With r2SCAN, we obtain for zircon-type YAsO4 in I41/amd a κ_L along a at 300 K (BTE, r2SCAN) of 11.10 W/(m K), a BTE-calculated b-direction phonon thermal conductivity κ_ph at 300 K in r2SCAN of 11.10 W/(m K), a c-axis phonon thermal conductivity κ_ph at T = 300 K (Boltzmann transport equation, r²SCAN meta-GGA) of 17.96 W/(m K), a phonon mean-free-path at a normalised accumulated thermal conductivity of 0.5 at 300 K (Peierls–Boltzmann equation, r²SCAN) of 36.6 nm, an average lattice thermal conductivity κ_L at 300 K without isotope scattering (Boltzmann transport equation, r2SCAN) of 13.40 W/(m K) and a fractional four-phonon contribution to the inverse lifetime of heat-carrying phonons at 300 K from Boltzmann transport theory at the r2SCAN level of 5.7 %. With r2SCAN, we obtain for LaIrO4 in P21/c a shear modulus μ of 58 GPa and an elastic modulus of 154 GPa. Calculations on MAX-phase V₂GaC (gap: HSE06) with an index that was given by hand (remark: with an index that was given by hand) yield a best focus (BF) difference between two pitches on the photomask of 12.9 nm, a thickness for OD 3 at 193 nm of 36 nm, an image contrast of the mask's dense lines of 90.7 %, a thin-film refractive index (n) at λ = 193 nm of 1.10 and an imaginary refractive index k of the film at 193 nm of 3.05. Calculations on Ti₂CuIn in I4/mmm with r2SCAN yield a V/N of 16.6 Å3/atom. Calculations on thortveitite-type Sc₂Ge₂O₇ with HSE06 yield a calculated bandgap energy of 6.34 eV. Calculations on SbO(AsO4) in P212121 with r2SCAN yield a LTC in the direction of easiest heat flow at 300 K from the phonon Boltzmann equation at the r2SCAN level of 9.26 W/(m K). With r2SCAN, we obtain for Sr₂AuGe₃ in Fmmm a maximum zone-center phonon frequency without the nonanalytic correction of 256 cm⁻¹ and a hydrostatic bulk modulus of 55 GPa. Calculations on Cu3AlSe4 in I-42m with r2SCAN yield a shear modulus μ of 18 GPa and an elastic modulus of 51 GPa.